DFT results

Q: What does DD-PBE0 on HSE06 geometries give for a Sc–W defect pair (Sc_Hf–W_Hf) in monoclinic HfO2 (charge +2, spin 1/2, about C1 symmetry, nucleus: W with 7 O at 1.85 to 2.25 Å, part of the defect, 3.66 Å from the atom with the most spin) (remark: transition-metal guests' couplings missed their lab check; the PAW potential made test molecules' isotropic parts too large; the isotropic part lacks core polarization)?
A: The isotropic ¹⁸³W hyperfine coupling a is -1.01 MHz.